Simulation summary

HSE06 on r2SCAN geometries run on amorphous InGaZnO4, O atom (bonded to 2 In and 1 Ga; 3.88 Å from the defect) at an O vacancy holding one H (charge +1; as H on metal; the missing O was bonded to 1 Ga and 2 Zn; nearest metals Ga at 1.7 Å, Zn at 2.2 Å, Zn at 2.3 Å, Ga at 3.2 Å and Ga at 3.4 Å) (remark: such values missed their lab check; a learned potential made the glass) finished: quadrupole coupling C_Q of ¹⁷O = -5.11 MHz